First-principles data

crystal & symmetry & case & theory & remark & result \\
\hline
Mo2Ta2C3 & P-1 & neutral tantalum antisite on the molybdenum site, 28-atom cell, from the pure elements & DFT-PBEsol & - & energy of formation -0.92 eV \\
AlFeMnMoV (11-20) & R3m & 4.1 Å film & DFT (LDA) & - & WF 4.91 eV \\
RhTeBr & C2/m & nanosheet, 1 layer & rVV10 & - & energy of cleavage 0.41 J/m2 \\
AlB2-type TiB2 (10-11) & - & 8.1 Å film & DFT (LDA) & - & density of states within about 0.2 eV of the Fermi energy 0.257 states/eV per atom \\
Pd3Ti & I4/mmm & neutral titanium vacancy, 32-atom cell, Pd-rich & r²SCAN+SOC & doubtful: it includes the strain energy of another functional's geometry & energy of formation 1.27 eV \\
NiPt3Co2 & P4/mmm & iron on the cobalt site (site 1 of 3), 25% Fe & DFT-PBEsol & - & density of states within about 0.4 eV of the Fermi energy 1.220 states/eV per atom; spin polarisation in the vicinity of the Fermi level -36.78 %; net magnetic moment of the simulation cell (spin only) 11.61 μ_B; maximum local spin moment 2.882 μ_B \\
AgCoF4 & Cmmm & - & PBEsol+U & not the ground state & atomic volume 13.7 Å^3/atom \\
InMgSr3 (010) & Cmcm & 11.0 Å film & optPBE-vdW & - & WF 2.77 eV \\
Ga3P2As & Pmn21 & neutral phosphorus self-interstitial, 24-atom cell, from the pure elements & r²SCAN+rVV10 & doubtful: it includes the strain energy of another functional's geometry & energy of formation 3.61 eV \\
BaLi2P2 & Fmmm & - & DFT-r2SCAN & - & G_VRH 41.57 GPa; Young's modulus E in the Hill approximation 96.09 GPa; Voigt-Reuss-Hill Poisson ratio ν_VRH 0.156; polycrystalline longitudinal sound velocity 5.396 km/s; polycrystalline shear wave velocity 3.446 km/s; Debye temperature from elastic constants 413.8 K \\
Sn2TiO6 & P42/mnm & fluorine on the oxygen site (site 2 of 2), 1 in 24 & r²SCANh & - & calculated maximum bandgap in the neighbourhood of the Fermi energy 2.618 eV; calculated electronic gap between occupied and empty levels 0.551 eV; net magnetic moment of the simulation cell (spin only) 1 μ_B; maximum local spin moment 0.702 μ_B \\
GaNa5Ge2 & P21/m & cadmium on the gallium site, 1 in 4 & AM05 & doubtful: it includes the strain energy of another functional's geometry & substitution energy E_sub 0.67 eV \\
HfTa4Si3 & I4/mcm & (101) surface, 9.0 Å film & optB88-vdW & - & density of states within about 0.2 eV of the Fermi energy 0.618 states/eV per atom \\
MgVO2 & C2/m & neutral V vacancy, 32-atom cell & optPBE-vdW & doubtful: the moment doesn't fit the electron count, so bands are partly filled on this k-mesh & net magnetic moment of the simulation cell (spin only) 2.463 μ_B; maximum local spin moment 2.133 μ_B \\
LaAsP (001) & P21/c & 10.1 Å film & HSEsol+SOC & - & IP 3.60 eV \\
tetragonal WO3 & P4/ncc & In substituting for W, 25% In & DFT-HSE06 & - & calculated electronic gap between occupied and empty levels 0.000 eV \\